Li₄TeO₅(1̄21) surface (P1̄), top layer 0.5 O (out of Li₄TeO₅), then Li₄TeO₄.₅ (out of Li₄TeO₅) and Li₄TeO₅, from the bulk band edges | HSE | VBM depth below vacuum 8.48 eV
ordered Ga₀.₈₇₅Al₀.₁₂₅P(110) surface (F4̄3m), top layer Ga₄P₄, then Ga₃AlP₄, from the bulk band edges | HSE | VBM depth below vacuum 5.83 eV
AlSr₂BaO₄F(100) surface (I4/mcm), top layer Sr, then 2 O, from the bulk band edges | HSE | VBM depth below vacuum 4.86 eV
pseudocubic Si3P4 (P-43m), (100) surface, ending in half a plane of Si over 2 P, from the bulk band edges | HSE | VBM depth below vacuum 5.53 eV
Sr3PdIrO6 (C2/c), (110) surface, ending in SrO over O, from the bulk band edges | r²SCAN | VBM depth below vacuum 3.49 eV
wurtzite ZnO (P63mc), (21-30) surface, ending in ZnO over ZnO, from the bulk band edges | r²SCAN | VBM depth below vacuum 6.21 eV [expt.: ZnO (P63mc): ionisation energy = 7.82 eV (photothreshold)]
MoGd₃O₇(011) surface (P2₁2₁2₁), top layer half a layer of O, then O, O, 2 O, 2 O, 3 Gd, 2 Mo, 3 Gd, 2 O, 2 O, O, O, 2 O and 2 O, from the bulk band edges | r2SCAN+U | VBM depth below vacuum 5.08 eV
Sn₂Zn₂AsP₃(100) surface (C2), top layer half a layer of AsP, then ZnSn, from the bulk band edges | HSE | VBM depth below vacuum 5.47 eV
PdSr₂O₃(001) surface (Immm), top layer O, then Sr, from the bulk band edges | r²SCAN | VBM depth below vacuum 2.93 eV
RuNiHf₂Sb₂(110) surface (I4̄2d), top layer RuNiHf2Sb2, then RuNiHf2Sb2, from the bulk band edges | HSE | VBM depth below vacuum 4.22 eV
LiNb₃O₈ (lithium triniobate) (P2₁/c), (101) surface plane, top layer 4 O, then 4 O and LiNb₃, from the bulk band edges | HSE | VBM depth below vacuum 9.59 eV
Na4CoO4 (P-1), (10-1) surface, ending in Na over NaO, from the bulk band edges | HSE | VBM depth below vacuum 4.59 eV